DFT results

the Sc-Ti-Fe compound ScTi<sub>3</sub>Fe<sub>8</sub> (R3m, rhombohedral) was studied in r2SCAN, where its average Bader volume per Sc atom equals 10.5 Å³, its average Bader volume per Ti atom equals 11.3 Å³ and its average Bader volume per Fe atom equals 14.9 Å³.
C12H20N6O8S2Zn (C2/m) was studied in r²SCAN+rVV10, where its average Bader volume per Zn atom equals 8.8 Å³, its average Bader volume per C atom equals 9.9 Å³, its average Bader volume per O atom equals 16.7 Å³, its average Bader volume per N atom equals 12.2 Å³, its average Bader volume per H atom equals 4.3 Å³ and its average Bader volume per S atom equals 32.0 Å³.
Li<sub>5</sub>NIBr (Imm2, orthorhombic) was studied in r2SCAN, where its average Bader volume per Li atom equals 3.9 Å³, its average Bader volume per N atom equals 35.1 Å³, its average Bader volume per I atom equals 51.6 Å³ and its average Bader volume per Br atom equals 44.0 Å³.
Within r2SCAN, BaTeO<sub>4</sub> (Pbcn, orthorhombic) is found to have an average Bader volume per Ba atom of 26.5 Å³, an average Bader volume per Te atom of 9.0 Å³ and an average Bader volume per O atom of 16.7 Å³.
Within r2SCAN, the Sc-Ta-Mn compound ScTaMn<sub>4</sub> (R3m, rhombohedral) is found to have an average Bader volume per Sc atom of 10.5 Å³, an average Bader volume per Ta atom of 19.0 Å³ and an average Bader volume per Mn atom of 14.9 Å³.
FrSc(CO3)2 (C2/c) was studied in r2SCAN, where its average Bader volume per Fr atom equals 38.3 Å³, its average Bader volume per Sc atom equals 8.6 Å³, its average Bader volume per C atom equals 3.0 Å³ and its average Bader volume per O atom equals 15.9 Å³.
Within r2SCAN, MgAl (Cmcm) is found to have an average Bader volume per Mg atom of 7.5 Å³ and an average Bader volume per Al atom of 31.1 Å³.
the Pt-Ag-Zn compound PtAgZn<sub>2</sub> (P4/mmm, tetragonal) was studied in r2SCAN, where its average Bader volume per Pt atom equals 18.4 Å³, its average Bader volume per Ag atom equals 17.6 Å³ and its average Bader volume per Zn atom equals 11.8 Å³.
Within r2SCAN, the La-Sc-In compound La<sub>5</sub>Sc<sub>4</sub>In<sub>4</sub> (I4/m, tetragonal) is found to have an average Bader volume per La atom of 30.3 Å³, an average Bader volume per Sc atom of 18.2 Å³ and an average Bader volume per In atom of 43.9 Å³.
Within r2SCAN, the Sr-Ca-Rh compound SrCaRh (Pmma, orthorhombic) is found to have an average Bader volume per Sr atom of 22.2 Å³, an average Bader volume per Ca atom of 21.0 Å³ and an average Bader volume per Rh atom of 42.5 Å³.
C<sub>20</sub>H<sub>14</sub>SSe (P-1, triclinic) was studied in r²SCAN+rVV10, where its average Bader volume per C atom equals 10.7 Å³, its average Bader volume per H atom equals 6.7 Å³, its average Bader volume per Se atom equals 30.4 Å³ and its average Bader volume per S atom equals 27.4 Å³.
Within r2SCAN, the Au-Zn-In compound Au<sub>14</sub>ZnIn (P4/mmm, tetragonal) is found to have an average Bader volume per Au atom of 18.2 Å³, an average Bader volume per Zn atom of 11.8 Å³ and an average Bader volume per In atom of 14.6 Å³.